Si₂H₆ adsorbed on bare wurtzite-phase ZnO(10-10), coverage 0.75 per nm², intact by r²SCAN+rVV10 (remark: at best metastable, as a reacted form is lower in r2SCAN+rVV10) -> vacuum energy level shift on adsorption -0.28 eV
CF₂ adsorbed on the bare (111) surface of Si in a (2×2) adatom plus rest-atom reconstruction, coverage 0.65 per nm², intact by r²SCAN+rVV10 (remark: the gap nearly closes, so it's sensitive to the cell and method; at best metastable, as a reacted form is lower in r2SCAN+rVV10) -> vacuum energy level shift on adsorption 0.11 eV, magnitude of the net Hirshfeld spin moment on the adsorbate 0.79 Bohr magnetons
Si₂H₆ on fluorinated bixbyite Y₂O₃(111) (3.1 bridging F/nm²), coverage 0.52 per nm², intact by r²SCAN+rVV10 -> vacuum energy level shift on adsorption 0.45 eV